bulk crystalline SnF4 (space group I4/mmm), etch reaction SnF4(s) + pyridine(g) → SnF4(py)(g) (py = pyridine); RPBE//r2SCAN+rVV10 (remark: only r2SCAN+rVV10 has a lab check's verdict); overall reaction energy per atom removed: -0.59 eV
the reaction Mo(N(CH3)2)2(NH)* → Mo(N(CH3)2)2* + NH* on Mo/N-terminated β-Mo2N(001); harmonic transition-state theory on rev-vdW-DF2 (remark: this method missed its lab check on barriers); log10 of the forward rate constant in s⁻¹ (200 °C): 1.1; log10 of the forward rate constant in s⁻¹ (300 °C): 3.3; log10 of the forward rate constant in s⁻¹ (400 °C): 4.9; log10 of the backward rate constant in s⁻¹ (300 °C, per site at unit coverages): 0.9
cleavage of chlorine from surface-bound SiHCl3, with SiHCl2 and Cl both staying adsorbed, on CoSi2(111) terminated by silicon; optB88-vdW//rev-vdW-DF2 (remark: the same calculation in rev-vdW-DF2 missed its lab check); activation barrier from the adsorbed reactant: 1.11 eV; energy of the transition state relative to the gas-phase reactant: 0.61 eV
CH2NH2_ads on molybdenum (111); RPBE//rev-vdW-DF2 (remark: the same calculation in rev-vdW-DF2 missed its lab check); formation energy (against CH4(g), NH3(g) and H2(g)): 0.92 eV